[DD-RSH-CAM] Ag2VAsO6 [P-1, No. 2]: calculated largest spacing between adjacent energy levels near the Fermi level = 4.272 eV, calculated electronic gap between occupied and empty levels = 4.272 eV
[HSE06] (111)-oriented Mg2RuH6 surface [Fm-3m, No. 225], slab thickness = 7.6 Å: film thickness measured between the outermost atomic centers = 5.889 Å, closest atom–atom distance = 1.671 Å
[AM05] Sr6N2OF3 [C2/m], (010) surface, 11.1 Å film: calculated E_gap = 0.0 eV
[r2SCAN+D3(BJ)] BiSbSeTe2 [R-3m, No. 166], isolated sheet, 2-layer-thick film: EA = 4.5 eV